{"compound": "RbCo2CrCl8", "space_group": "R-3", "method": "r2SCAN+U+rVV10", "volume [Å³ per atom]": 24.0}